| compound | system | functional | remark | result |
|---|---|---|---|---|
| In-Ga-Zn oxide (amorphous, 3:1:2 metal atomic ratio) | In atom (bonded to 4 O and 1 H; to 5 O without the defect; 2.05 Å from the defect) at an O vacancy holding one H (charge +1; as H on metal; the missing O was bonded to 3 In; nearest metals In at 2.1 Å, In at 2.2 Å, In at 2.6 Å, Zn at 3.3 Å and Zn at 3.5 Å) | r²SCAN | such values missed their lab check, which had only other elements; a learned potential made the glass | C_Q (e²qQ/h) of ¹¹⁵In 281 MHz; electric field gradient asymmetry parameter 0.62 |
| In-Ga-Zn oxide (amorphous, 2:1:1 metal atomic ratio) | In atom (bonded to 5 O; 3.70 Å from the defect) at an O vacancy holding two H (charge 0; as two H on metals; the missing O was bonded to 1 In, 1 Ga and 2 Zn; nearest metals In at 1.9 Å, Ga at 2.0 Å, Zn at 2.1 Å, Zn at 2.2 Å and Zn at 3.6 Å) | HSE06 on r2SCAN geometries | such values missed their lab check, which had only other elements; a learned potential made the glass | C_Q (e²qQ/h) of ¹¹⁵In -265 MHz |
| low-density non-crystalline InGaZnO4 (mass density 5.24 g/cm³) | In atom (bonded to 5 O; 2.64 Å from the defect) at an O vacancy holding two H (charge +2; as one H on metal and a hydroxyl; the missing O was bonded to 2 In and 2 Zn; nearest metals In at 2.0 Å, In at 2.2 Å, Zn at 2.2 Å, Zn at 2.3 Å and Ga at 3.4 Å) | r²SCAN | such values missed their lab check, which had only other elements; a learned potential made the glass | C_Q (e²qQ/h) of ¹¹⁵In -220 MHz; electric field gradient asymmetry parameter 0.87 |
| amorphous In-Ga-Zn oxide (In:Ga:Zn = 2:2:1) | In atom (bonded to 7 O; to 6 O without the defect; 2.89 Å from the defect) at interstitial H (charge -1; as a hydroxyl; nearest metals Ga at 2.7 Å, Zn at 2.7 Å, In at 2.9 Å, In at 2.9 Å and In at 3.1 Å) | HSE06 on r2SCAN geometries | such values missed their lab check, which had only other elements; a learned potential made the glass; metals trap two of the electrons, and in HSE06 such forms are almost never as stable as charge +1 | C_Q (e²qQ/h) of ¹¹⁵In -147 MHz |